Calculated properties

With SevenNet-l3i5 (machine-learned potential), we obtain for Ga2AlBN4 in Pm (remark: without LO-TO splitting) a highest zone-center phonon frequency of 866 cm⁻¹. With rVV10, we obtain for TaSn4S10 in P-3m1 (-1.6% uniaxial strain along [1-100]) a volume of 22.7 Å³ per atom. Calculations on NbMoO5 in Amm2 (-1.2% biaxial strain in the (001) plane) with GGA-PBEsol yield a density of states within about 0.2 eV of the Fermi level of 0.328 states/eV per atom and a mean in-plane stress, positive in tension of -4.618 GPa. Calculations on w-BN in P63mc with GGA-PBE yield a theoretical band gap of 5.18 eV. Experimentally, BN (phase not stated) has a band gap of 6.4 eV (300 K, indirect). With PET-OMat-S (machine-learned potential), we obtain for CdMnBi2 in P4/nmm (remark: not the ground state) a formation energy of 0.25 eV per atom. Calculations on YInB2N4 in Cm with GGA-PBE yield a mean electron effective mass of 0.44 electron masses. With rev-vdW-DF2, we obtain for MoReSe4 in Cm (-3.6% uniaxial strain along [100]) a volume of 19.8 Å³ per atom. With rev-vdW-DF2, we obtain for Ge2SiC in R3m a density of states within about 0.2 eV of the Fermi level of 0.297 states/eV per atom and a mean Fermi velocity of 7.305 10⁵ m/s.